Calculated properties

Σ33 (554)[1-10] symmetric tilt grain boundary in fcc Cu by r2SCAN -> shortest Cu-Cu distance 2.36 Å